DFT results

When the W Σ5(310) GB with C inserted into cavity 1 is calculated with r2SCAN (on a learned potential's structure, coarse mesh), the energy of segregation per defect is -2.77 eV and the grain boundary energy (GBE) is -0.376 J/m².
We ran PET-MAD (a learned potential) on a Σ3 (110) twist boundary in molybdenum with interstitial carbon at position 2 and found that its energy of segregation per defect is -1.16 eV, its grain boundary energy (GBE) is -0.23 J/m² and its grain-boundary free volume is 0.261 Å.
When the (20-23) grain boundary of Ru interstitially co-doped with O at site 1 and C at site 3 is calculated with PET-MAD (a learned potential), the energy of segregation per defect is -1.17 eV and the grain-boundary free volume is 0.579 Å.
When a Σ11(332) molybdenum boundary with O on the compressed lattice site and C at both the expanded lattice site and interstitial position 3 is calculated with PET-MAD (a learned potential), the energy of segregation per defect is -0.79 eV and the grain-boundary free volume is 1.41 Å.
When the O-doped Ir Σ11(113) GB (interstitial site 1) is calculated with PET-MAD (a learned potential), the energy of segregation per defect is -1.38 eV, the grain boundary energy (GBE) is -1.34 J/m² and the grain-boundary free volume is 0.894 Å.
When a Σ5(310) grain boundary in Mo with C in hole 1 and S in hole 2 is calculated with PET-MAD (a learned potential), the energy of segregation per defect is -2.13 eV and the grain-boundary free volume is 1.05 Å.
When the Cu Σ5(210) GB with C inserted into cavity 1 is calculated with PET-MAD (a learned potential), the energy of segregation per defect is -0.554 eV, the grain boundary energy (GBE) is 0.35 J/m² and the grain-boundary free volume is 0.466 Å.
We ran PET-MAD (a learned potential) on a Σ17(410) boundary in copper with one S atom inserted in cavity 1 and another in cavity 3 and found that its energy of segregation per defect is -1.04 eV and its grain-boundary free volume is 1.50 Å.
When the Ru (10-13) GB co-doped with C (interstitial positions 1 and 3) and S (small-volume substitutional position) is calculated with PET-MAD (a learned potential), the energy of segregation per defect is -0.392 eV, the grain boundary energy (GBE) is -0.223 J/m² and the grain-boundary free volume is 1.21 Å.
We ran PET-MAD (a learned potential) on a Σ17(410) boundary in Cu with S inserted in cavity 1 and O substituted for the small-volume Cu atom and found that its energy of segregation per defect is -1.02 eV and its grain-boundary free volume is 1.41 Å.
When a (11-22) grain boundary in Ru with F in hole 1 is calculated with PET-MAD (a learned potential), the energy of segregation per defect is -0.448 eV, the grain boundary energy (GBE) is 0.232 J/m² and the grain-boundary free volume is 0.447 Å.
We ran PET-MAD (a learned potential) on a Σ11(113) copper grain boundary containing interstitial oxygen at position 1 in a 2-fold supercell and found that its energy of segregation per defect is -0.623 eV, its grain boundary energy (GBE) is -0.124 J/m² and its grain-boundary free volume is 0.416 Å.